First-principles data

monoclinic TlGeI₃ (P2₁/m, monoclinic) | PBE | mean Tl-site bond distance (CN = 7): 3.686 Å